Calculated properties

r2SCAN+rVV10 with HSE06 band edges gives a V_{Na} center in K₆Na₃GaSb₄ [No. 194] (in the growth that favours it most) (remark: further charges may be stable) a defect formation energy at mid-gap of 0.43 eV.